Hᵢ in monoclinic Hf₂₀Zn₁₉N₄₀ (space group Cm) was studied in r²SCAN, where its interstitial hydrogen binding energy equals 1.10 eV, its volume change on inserting one H atom equals -1.4 Å^3 and its H-induced change in net cell magnetic moment (one atom added) equals 1 Bohr magnetons.
Within r²SCAN, Hᵢ in Mg₂Tb Laves phase (remark: 4f moments left out) is found to have an interstitial hydrogen binding energy of 0.59 eV, a volume change on inserting one H atom of 1.8 Å^3 and a H-induced change in net cell magnetic moment (one atom added) of 0.00 Bohr magnetons.
Interstitial H in CaYSbTe (space group P4/mmm) was studied in r2SCAN+rVV10, where its interstitial hydrogen binding energy equals -0.99 eV and its volume change on inserting one H atom equals 0.0 Å^3.
Hᵢ in L12 Al₃Sc (space group Pm3̄m) was studied in r²SCAN, where its interstitial hydrogen binding energy equals -0.73 eV, its volume change on inserting one H atom equals 4.1 Å^3 and its H-induced change in net cell magnetic moment (one atom added) equals 0.00 Bohr magnetons.
Within r²SCAN, Hᵢ in tetragonal Pd₇IrNi₂ (space group P4/mmm) is found to have an interstitial hydrogen binding energy of 0.07 eV, a volume change on inserting one H atom of 3.7 Å^3, a H-induced change in net cell magnetic moment (one atom added) of -0.91 Bohr magnetons and a decrease in total magnetic moment on adding one H atom of 0.91 Bohr magnetons.
Within r²SCAN, Hᵢ in cubic Co₇GeN (space group F4̄3m) is found to have an interstitial hydrogen binding energy of -0.10 eV, a volume change on inserting one H atom of 3.2 Å^3, a H-induced change in net cell magnetic moment (one atom added) of 0.70 Bohr magnetons and a decrease in total magnetic moment on adding one H atom of -0.70 Bohr magnetons.
Hᵢ in tetragonal Pd₄Y₄Lu₃ (space group I4/mmm) was studied in r²SCAN, where its interstitial hydrogen binding energy equals 1.17 eV, its volume change on inserting one H atom equals 2.3 Å^3 and its H-induced change in net cell magnetic moment (one atom added) equals 0.74 Bohr magnetons.
Hᵢ in monoclinic Ga₁₅Ir₁₆Os₁₆Ti₁₆Ge (space group Cm) was studied in r²SCAN, where its interstitial hydrogen binding energy equals -1.06 eV, its volume change on inserting one H atom equals 4.0 Å^3 and its H-induced change in net cell magnetic moment (one atom added) equals -0.80 Bohr magnetons.
Hᵢ in orthorhombic Mn₂Hg₂₉Li₄Se₃₂ (space group Cmm2) was studied in r2SCAN+rVV10 (remark: sensitive to the k-mesh), where its interstitial hydrogen binding energy equals -0.80 eV.
Within r²SCAN, Hᵢ in orthorhombic CoLu₃ (space group Pnma) is found to have an interstitial hydrogen binding energy of 0.95 eV, a volume change on inserting one H atom of 2.4 Å^3 and a H-induced change in net cell magnetic moment (one atom added) of 0.04 Bohr magnetons.
Hᵢ in orthorhombic InNi₃Zr₃Sb₂ (space group Imm2) was studied in DFT-LDA, where its interstitial hydrogen binding energy equals -0.08 eV, its volume change on inserting one H atom equals 1.4 Å^3 and its H-induced change in net cell magnetic moment (one atom added) equals 0.00 Bohr magnetons.
Interstitial H in Y6Cu23 (space group Fm-3m) was studied in r²SCAN (remark: in a cell of 29 atoms), where its interstitial hydrogen binding energy equals 0.86 eV and its volume change on inserting one H atom equals -2.2 Å^3.
Within DFT-LDA, Hᵢ in cubic Nb₂₁Sc₆C₂₆ (space group Fm3̄m) is found to have an interstitial hydrogen binding energy of 1.29 eV, a volume change on inserting one H atom of 0.0 Å^3 and a H-induced change in net cell magnetic moment (one atom added) of 0.00 Bohr magnetons.
Hᵢ in tetragonal Zn₄VZr (space group P4/mmm) was studied in r²SCAN, where its interstitial hydrogen binding energy equals 0.18 eV, its volume change on inserting one H atom equals 2.3 Å^3, its H-induced change in net cell magnetic moment (one atom added) equals 0.17 Bohr magnetons and its decrease in total magnetic moment on adding one H atom equals -0.17 Bohr magnetons.
Within r²SCAN, Hᵢ in rhombohedral Ti₃MnTe₆ (space group R3̄) is found to have an interstitial hydrogen binding energy of -0.47 eV, a volume change on inserting one H atom of 5.2 Å^3 and a H-induced change in net cell magnetic moment (one atom added) of 1 Bohr magnetons.
Hᵢ in orthorhombic Ta₂HfC₃ (space group Immm) was studied in r²SCAN, where its interstitial hydrogen binding energy equals -1.82 eV, its volume change on inserting one H atom equals 3.2 Å^3 and its H-induced change in net cell magnetic moment (one atom added) equals 0.00 Bohr magnetons.